DFT results

GaAlNAs in P3m1, (11-20) surface, 7.1 Å film by DFT-PBE -> calculated electronic band gap 0.57 eV
rock-salt zirconium nitride(001) slab in Fm-3m, 6.8 Å thick film by DFT (LDA) (remark: doubtful: it includes the strain energy of another functional's geometry) -> surface energy per unit area 1.88 J/m^2
InCu3O2 in R-3m by DFT-PBE -> elastic tensor component C44 4.70 GPa
Sn2Ge6S3Se5 in Pm, sheet, 2 layers by rev-vdW-DF2 (remark: doubtful) -> electron effective mass 0.79 mₑ
beta-silver telluride by DFT-PBEsol (remark: doubtful) -> N(E) within ~0.4 eV of EF 0.090 states/eV per atom
rutile nickel fluoride in P4_2/mnm, neutral vacancy on the fluorine sublattice (V_F), supercell of 24 atoms by PBE0 (remark: doubtful) -> calculated largest spacing between adjacent energy levels near the Fermi level 2.455 eV; vs experimental value: undoped NiF2 (P42/mnm): band gap = 9.0 eV
rock-salt cadmium oxide, neutral interstitial hydrogen atom (H_i), 32-atom simulation cell, Cd-rich chemical potentials by DFT-PBE (remark: doubtful) -> E_f 0.21 eV
tin monoxide, two-dimensional (2D) nanosheet by DFT-r2SCAN (remark: doubtful: it relaxed to a cell whose proportions differ from the given one's by over 8%) -> conduction band minimum below the vacuum level 2.77 eV